Calculations on δ-Pd2Al3 (P-3m1) (at 600 K) with r²SCAN yield a median phonon MFP for thermal transport of 35 nm, a median group velocity of heat-carrying phonons of 3.3 km s⁻¹ and a median relaxation time τ of the heat carriers of 9.7 ps.
With r²SCAN+U+rVV10, we obtain for alpha-VTeO4 (P21/c) (at 600 K) a median phonon MFP for thermal transport of 13 nm, a median group velocity of heat-carrying phonons of 2.4 km s⁻¹ and a median relaxation time τ of the heat carriers of 5.0 ps.
With r²SCAN, we obtain for scandium(III) sulfide (Sc2S3) (No. 12) (absolute temperature 300 K) a median phonon MFP for thermal transport of 31 nm, a median group velocity of heat-carrying phonons of 3.3 km s⁻¹ and a median relaxation time τ of the heat carriers of 8.5 ps.
Calculations on apatite-type Ba2La3Si3O12F (absolute temperature 600 K) with r²SCAN yield a median phonon MFP for thermal transport of 21 nm, a median group velocity of heat-carrying phonons of 2.7 km s⁻¹ and a median relaxation time τ of the heat carriers of 6.7 ps.